DFT results

r2SCAN+U gives Cs2Al2U3O13 (R-3m) a volume of 17.4 Å³ per atom.

DFT (r2SCAN) gives SrTl$_3$ (Pm$\bar{3}$m) a density of 9.61 g/cm³, an energy above competing phases of 30 meV/atom, a cohesive energy of 2.32 eV/atom and a states at Fermi level of 0.55 per eV per atom.

r2SCAN+rVV10 gives RbMn$_2$Zn$_2$As$_3$ (R$\bar{3}$m) a volume of 22.2 Å³ per atom.

DFT (r2SCAN) gives LaPdBi (F-43m) a formation energy of -1.10 eV per atom.

DFT (r2SCAN) predicts that FeTiSiO$_5$ (Cc) has a volume of 11.4 Å³ per atom.

hybrid DFT (HSE06) gives Y3SbSe6 (Pm) a calculated least direct gap of 1.96 eV.

DFT (r2SCAN) gives UFeSi$_2$ (P2$_1$/m) a volume of 16.1 Å³ per atom.

r2SCAN+rVV10 gives CsNO$_2$ (P3$_1$21) a volume of 19.2 Å³ per atom.

r2SCAN+rVV10 predicts that PbI$_2$ (R$\bar{3}$) has a density of 5.82 g/cm³, an energy above competing phases of 39 meV/atom and a cohesive energy of 2.70 eV/atom. Experiment gives PbI2 (P-3m1) a cohesive energy of 2.02 eV per atom (heats of formation). Experiment gives PbI2 (hexagonal, P-3m1) a density of 6160 kg/m³, or 6.16 g/cm³ (298 K).

DFT (r2SCAN) predicts that Li$_2$ZnSiO$_4$ (P$\bar{4}$2m) has a formation energy of -2.46 eV per atom.

LDA against the same mixture gives TaSCl3 (P-1) (compare: mixture) an energy in LDA above the mixture of its competing phases of 39 meV per atom.

DFT-PBE gives Sc$_3$NiSi$_3$ (C2/m) a density of 3.92 g/cm³, an energy above competing phases of -3 meV/atom, a cohesive energy of 5.27 eV/atom and a states at Fermi level of 0.50 per eV per atom.